Computed values

We ran r²SCAN on rhodium diarsenide in #14 and found that its volume is 17 A^3/atom. When Rh2Mg4La in #136 is calculated with r²SCAN, the average QTAIM charge of La is 1.34 e, the average QTAIM charge of Mg is 1.34 e and the average QTAIM charge of Rh is -3.34 e.